compound, symmetry, system, theory, bandwidth W of the frontier d manifold [eV], dominant hopping parameter t for the frontier d bands [eV], on-site energy spread within the frontier d manifold [eV]
NiHf(BO3)2, #148, bands: r2scan, r2SCAN, 0.45, 0.037, 0.00